DFT results

Task: estimate the PET-OMat-S+D3(BJ) (machine-learned potential) result for ordered In0.25Ga0.75Se0.5S0.5 (P3m1) (+1% isotropic strain within the (0001) plane).
Answer: cell volume per atom 24.5 Å³ per atom